{"formula": "B4O3N2", "sg": "Cm", "xc": "r2SCAN+rVV10", "shear modulus [GPa]": 61, "Young's modulus [GPa]": 150}
{"formula": "InSr2", "sg": "Pnma, no. 62", "case": "spin-orbit: if heavy", "xc": "linear response in r2SCAN", "electron-phonon coupling λ": 0.40}
{"formula": "GaMg2N4Sb(010) slab", "sg": "Pc, no. 7", "xc": "DFT (r2SCAN)", "ionization potential [eV]": 5.32}
{"formula": "HgO5Ti2", "sg": "P-1, no. 2", "xc": "r2SCANh", "static dielectric constant": 20.5}
{"formula": "Ge2OSi6Y", "sg": "R-3m, no. 166", "xc": "DFT (r2SCAN)", "lattice thermal conductivity along a at 300 K by the Boltzmann equation in r2SCAN [W/(m K)]": 32.28, "lattice thermal conductivity along b at 300 K by the Boltzmann equation in r2SCAN [W/(m K)]": 32.28, "lattice thermal conductivity along c at 300 K by the Boltzmann equation in r2SCAN [W/(m K)]": 11.02, "free path beyond which half of the heat is carried at 300 K by the Boltzmann equation in r2SCAN [nm]": 77.6, "mean lattice thermal conductivity with one isotope of each element at 300 K by the Boltzmann equation in r2SCAN [W/(m K)]": 27.82, "share of the heat-carrying phonons' scattering that is by four-phonon collisions at 300 K by the Boltzmann equation in r2SCAN [%]": 5.3}
{"formula": "Mg2HgTe3", "sg": "Cc", "xc": "r2SCAN+rVV10", "bulk modulus [GPa]": 40}
{"formula": "RaPo", "sg": "Fm-3m", "xc": "DFT (r2SCAN)", "formation energy [eV per atom]": -1.78}
{"formula": "AlCr(BO3)2", "sg": "R-3", "case": "temperature: 300", "xc": "Boltzmann equation in the hybrid HSE06", "mean width of the phonons, as a share of their frequency, at 300 K by the Boltzmann equation in HSE06 [%]": 0.58, "share of the lattice thermal conductivity that is tunnelling between modes at 300 K by the Boltzmann equation in HSE06 [%]": 0.78}
{"formula": "Bi3Ca2O12PaSr2", "sg": "P1, no. 1", "case": "wavelength: 580, thickness: 600, diameter: 10, bias: 0.5, gap: HSE06, bands: semilocal", "xc": "AMSET (on r2SCAN's bands)", "mobility of electrons in the photodiode [cm²/(V s)]": 47.6, "mobility of holes in the photodiode [cm²/(V s)]": 13.6}
{"formula": "B6Cs4Sb11", "sg": "R3, no. 146", "xc": "hybrid DFT (HSE06)", "net magnetic moment [μB per atom]": 0.00}
{"formula": "GeIr3Te", "sg": "P4/nmm, no. 129", "xc": "r2SCAN+rVV10", "density [g/cm³]": 13.55, "energy above competing phases [meV/atom]": 249, "cohesive energy [eV/atom]": 5.84, "states at Fermi level [per eV per atom]": 0.68}
{"formula": "HfNb2Ti", "sg": "F-43m, no. 216", "xc": "DFT (r2SCAN)", "density [g/cm³]": 9.03, "energy above competing phases [meV/atom]": 77, "cohesive energy [eV/atom]": 5.91, "states at Fermi level [per eV per atom]": 1.19}
{"formula": "O6SbSn2", "sg": "P42/mnm, no. 136", "xc": "DFT (r2SCAN)", "contrast of the reflectance between polarisations at 555 nm [points]": 4}
{"formula": "Ba2LuTaO6", "sg": "Fm-3m", "xc": "PBE0", "electronic permittivity": 4.08, "lowest optical vibration at Γ [cm⁻¹]": -45, "highest vibration at Γ, with the longitudinal shift [cm⁻¹]": 838}
{"formula": "AlDy2Ir3", "sg": "R-3m, no. 166", "xc": "DFT (r2SCAN)", "density [g/cm³]": 14.53, "energy above competing phases [meV/atom]": -29, "states at Fermi level [per eV per atom]": 0.45}
{"formula": "TbScSe2", "sg": "Fd-3m", "xc": "DFT (r2SCAN)", "bulk modulus [GPa]": 88}